First-principles data

| Compound | Method | Remark | Metal gate effective work function [eV] |
|---|---|---|---|
| film of crystalline NbRh on amorphous alumina, interfacial oxygen 2 nm⁻² | DFT-r2SCAN | a learned potential made the glass; this method failed its lab check | 4.529 |
| film of crystalline W3VC4 on amorphous zirconia, interfacial oxygen 2 nm⁻² | DFT-r2SCAN | a learned potential made the glass; this method failed its lab check | 4.754 |
| film of PtZr on amorphous alumina | DFT-r2SCAN | a learned potential made the glass; this method failed a lab check: effective work function on HfO₂ | 3.920 |
| film of crystalline MoWN2 on amorphous zirconia, interfacial oxygen 4.5 nm⁻² | DFT-r2SCAN | a learned potential made the glass; this method failed its lab check | 4.686 |
| film of Ti3W on amorphous zirconia | DFT-r2SCAN | a learned potential made the glass; this method failed a lab check: effective work function on HfO₂ | 3.778 |
| film of Nb3Ga on amorphous hafnium oxide | DFT-r2SCAN | a learned potential made the glass; this method failed a lab check: effective work function on HfO₂ | 3.792 |
| film of crystalline Cr3Ni on amorphous zirconia, interfacial oxygen 2 nm⁻² | DFT-r2SCAN | a learned potential made the glass; this method failed its lab check | 4.034 |
| film of crystalline Au3Ni on amorphous alumina, interfacial oxygen 4.5 nm⁻² | DFT-r2SCAN | a learned potential made the glass; this method failed its lab check | 6.653 |
| film of IrRe on amorphous alumina | DFT-r2SCAN | a learned potential made the glass; this method failed a lab check: effective work function on HfO₂ | 4.771 |
| film of crystalline Ni3Ir on amorphous zirconia, interfacial oxygen 7 nm⁻² | DFT-r2SCAN | a learned potential made the glass; this method failed its lab check | 5.603 |
| film of Ti3Bi on amorphous zirconia | DFT-r2SCAN | a learned potential made the glass; this method failed a lab check: effective work function on HfO₂ | 3.740 |
| film of crystalline Hf3Tl on amorphous alumina | DFT-r2SCAN | a learned potential made the glass; this method failed its lab check | 3.589 |